Computed values

RhSc3S6 (space group R-3) was studied in GGA-PBEsol (remark: doubtful), where its mean electronic dielectric constant ε∞ equals 14.88 and its mean long-wavelength refractive index equals 3.858.

Within r²SCAN+D3(BJ), SnWS4 (space group P-6m2) is found to have a density of states N(E) averaged over approximately EF ± 0.2 eV of 0.057 states/eV per atom.

Sc2AlF9 (space group P-3m1) (-0.8% biaxial strain in the (0001) plane) was studied in r²SCAN, where its elastic strain energy equals 0.698 meV per atom and its mean biaxial stress (tension positive) equals -0.956 GPa.

Within MS2, SrPbCu2As2 (space group P-3m1) is found to have a computed energy gap of 0.00 eV.

Within MS-PBEl, HgCd2S2Se (space group Imm2) is found to have a cell volume per atom of 27.3 A^3/atom.

Within optPBE-vdW, AlBN2 (space group Pmc2_1) (-3.6% biaxial strain in the (100) plane) is found to have a cell volume per atom of 7.8 A^3/atom.

YScAl2N4 (space group C2/m) (+2.4% biaxial strain in the (010) plane) was studied in HSE, where its computed smallest direct gap equals 2.521 eV.

Within r²SCAN+SOC, MnIn2 (space group P4/mmm) is found to have a density of states N(E) averaged over approximately EF ± 0.2 eV of 0.509 states/eV per atom, a maximum site-projected spin moment of 3.675 μB and a largest orbital moment magnitude on any atom of 0.011 μB.

Within SevenNet-0 (machine-learned potential), TiVGe (space group Pmm2) (remark: doubtful: it relaxed to a cell whose proportions differ from the given one's by over 8%) is found to have a polycrystalline shear modulus in the Voigt-Reuss-Hill approximation of 40.17 GPa, a Young's modulus (Voigt–Reuss–Hill average) of 110.2 GPa, a Poisson's ratio (Hill) of 0.372, a longitudinal sound velocity vl (polycrystalline) of 5.613 km/s, a transverse acoustic velocity vT in polycrystalline form of 2.535 km/s and a Debye temperature from elastic constants of 343.7 K.

Within B3PW91, Ca2PtH4 (space group I4/mmm) is found to have a computed smallest direct gap of 1.584 eV.

Within AM05, LuRh2PtB (space group P4/mmm) (remark: without LO-TO splitting) is found to have an ω_max(Γ) of 619 cm^-1.

Within r²SCAN, Sr2CaGeO (space group P4/mmm) is found to have a Γ-point frequency of the computational cell's topmost phonon branch of 383.7 cm^-1.

Within HSE12s, SrPbP (space group P4/nmm) is found to have a density of states N(E) averaged over approximately EF ± 0.2 eV of 0.235 states/eV per atom, a polycrystalline shear modulus in the Voigt-Reuss-Hill approximation of 24.29 GPa, a Young's modulus (Voigt–Reuss–Hill average) of 60.97 GPa, a C11 of 70.36 GPa, a C12 of 43.97 GPa and a C13 of 14.74 GPa.

ordered Sr0.5Ca0.5GeSe2 (space group P2/m) (-2.4% biaxial strain in the (001) plane) was studied in r²SCAN, where its elastic strain energy equals 8.390 meV per atom and its mean biaxial stress (tension positive) equals -2.243 GPa.

ordered Ag2PdGa0.5Al0.5 (space group P-6m2) was studied in r²SCAN, where its enthalpy of formation equals -0.20 eV atom⁻¹.

Within SCAN, ZrNbN2 (space group Pmma) (on the lattice of TaNbN2) is found to have a computed energy gap of 0.00 eV.

Within HSE, In3Ir2Ag (space group P4/mmm) is found to have a lowest optical phonon frequency at Γ (imaginary shown as negative) of 36.15 cm^-1.

Zr3CuPd2Al3 (space group P-62m) was studied in SevenNet-0 (machine-learned potential) (remark: doubtful: it relaxed to a cell whose proportions differ from the given one's by over 8%), where its lowest optical phonon frequency at Γ (imaginary shown as negative) equals 69.78 cm^-1.

Within GGA-PBEsol, HfTaGaC (space group P-3m1) (remark: without LO-TO splitting) is found to have an ω_max(Γ) of 663 cm^-1.

Y2Ir2Cu (space group Immm) was studied in r²SCAN, where its cell volume per atom equals 19.5 A^3/atom.

TlSiS3 (space group P-31m) (+1.5% biaxial strain in the (0001) plane) was studied in LDA (remark: doubtful: the gap is so narrow that the bands may be crossed or inverted), where its computed energy gap equals 0.04 eV.

Within GLLB-SC, gamma-Mg2GeO4 is found to have a computed smallest direct gap of 6.092 eV. Measurements on Mg2GeO4 (spinel, Fd-3m) find an optical gap of 5.1 eV (film, spectroscopic ellipsometry).

ordered Cd0.5Hg0.5S (space group C2) (+2.4% biaxial strain in the (010) plane) was studied in HSE12, where its computed smallest direct gap equals 1.973 eV.

Within PBEsol+DMFT, Tl3NbSe4 (space group I-43m) is found to have a computed energy gap of 1.91 eV.

Within HSE, SrCa2Sb2 (space group P-3m1) is found to have an enthalpy of formation of -1.17 eV atom⁻¹.

tetragonal SrRuO3 (space group I4/mcm) (+2% uniaxial strain along [001]) was studied in PBEsol+DMFT, where its largest paramagnetic-state d-shell local moment at long times equals 1.199 μB, its maximum instantaneous local moment of a d shell equals 1.846 μB and its mass enhancement m*/m equals 2.614.

CuHg2AlTe4 (space group I-42m) was studied in HSE, where its cell volume per atom equals 31.3 A^3/atom.

Sr2Ru2NiIrAs4 (space group C222) (-1.2% biaxial strain in the (010) plane) was studied in r²SCAN, where its cell parameter a equals 5.646 Å, its unit-cell edge length b equals 12.23 Å, its c lattice constant equals 5.652 Å, its mass density equals 7.895 g/cm^3, its mean distance to the closest neighbouring atom equals 2.569 Å and its d_min(Ru–first shell) equals 2.406 Å.

W3Hg (space group Pm-3n) was studied in RPA@r²SCAN (remark: doubtful: it includes the strain energy of another functional's geometry), where its enthalpy of formation equals 0.59 eV atom⁻¹.

SrNi4O8 (space group R-3m) was studied in HSE, where its net magnetic moment μ equals 0.15 Bohr magnetons per atom.

8H-ZnS (space group P63mc) (-2.4% biaxial strain in the (10-10) plane) was studied in MACE-MPA-0 (machine-learned potential), where its lowest optical phonon frequency at Γ (imaginary shown as negative) equals 31.21 cm^-1.

B5N4P (space group I-4) was studied in GGA-PBEsol, where its lowest optical phonon frequency at Γ (imaginary shown as negative) equals 496.3 cm^-1, its mean electronic dielectric constant ε∞ equals 5.840, its directionally averaged linear coefficient of thermal expansion (CTE) at 300 K equals 2.367 ppm/°C, its CTE perpendicular to c at 300 K equals 2.368 ppm/°C, its linear expansion coefficient α∥c at 300 K equals 2.366 ppm/°C and its Gruneisen gamma at 300 K equals 0.887.